According to LAK on r²SCAN geometries, an O atom (bonded to 1 In, 1 Ga and 1 Zn; 3.47 Å from the defect) at interstitial H (charge -1; as H on metal; nearest metals Ga at 1.6 Å, Zn at 3.1 Å, Zn at 3.2 Å, Ga at 3.2 Å and Zn at 3.3 Å) in low-density amorphous InGaZnO₄ (5.24 g/cm³) (remark: such values missed their lab check; a learned potential made the glass; usually not the lowest form at this charge) has a ¹⁷O quadrupolar coupling constant C_Q of 5.01 MHz.